Computed values

hydroxylated bixbyite-type In2O3(111) (3.4 bridging OH nm⁻²), band of the bend of OH bonded to Hf and In (the higher in wavenumber of 2 such; one mode per cell) at the reacting site after the step O-H* + HfCl4 → O-HfCl3* + HCl, 1.8 nm² cell
functional: PBEsol
remark: not checked against measurements; the product may have lower forms
infrared intensity per cell for polarization perpendicular to the surface: 90 km/mol

(0001) surface of β-Si3N4 with OH and NH coverages of 6.0 and 6.0 nm⁻², Hf atom (in C6H18HfN3; bonded to 3 N, and to O of the surface) of the adsorbed product of the step O-H* + Hf(NMe2)4 → O-Hf(NMe2)3* + HNMe2, coverage 0.67 per nm²
functional: r2SCAN on r2SCAN+rVV10 geometries
remark: the surface is metastable, as it has a lower form; the product may have lower forms
Bader charge on Hf in the ground state: 2.35 e
Bader charge on core-ionised Hf, counting the hole's positive charge: 2.37 e
adsorbate's uptake of Bader electrons in response to core ionisation (overstates the charge transfer): 0.17